Simulation summary

MACE-MPA-0 (machine-learned potential) predicts that GaAl6N7 (R3m) has an elastic stiffness constant C<sub>44</sub> of 98.37 GPa, a Hill-averaged Poisson ratio of 0.259 and an empirical-model Hv of 17.08 GPa.

PET-OMat-S+D3(BJ) (machine-learned potential) predicts that BiMnSbTe<sub>4</sub> (R3m) has an elastic stiffness constant C<sub>44</sub> of 22.52 GPa.

MACE-MPA-0 (machine-learned potential) gives Li2NbBiO6 (R-3) an elastic stiffness constant C<sub>44</sub> of 79.16 GPa, a Hill-averaged Poisson ratio of 0.259, a polycrystalline longitudinal elastic wave velocity v<sub>l</sub> of 6.039 km/s, an isotropic aggregate V<sub>S</sub> of 3.444 km/s and a Debye characteristic temperature from elastic data of 499.1 K.

SevenNet-l3i5 (machine-learned potential) predicts that CoPtOSe (R3m) has an elastic stiffness constant C<sub>44</sub> of 19.76 GPa.